DFT results

r²SCAN+rVV10 gives DyScSe$_3$ in #62 a shear modulus of 34 GPa and a Young's modulus of 88 GPa. HSE predicts that YBiTe$_3$ in #166 has a calculated band gap of 1.02 eV. r²SCAN gives NbRe$_4$N$_3$ in #187 a formation energy of -0.36 eV/atom. HSE gives NOF$_3$ in #205 a calculated least direct gap of 7.63 eV.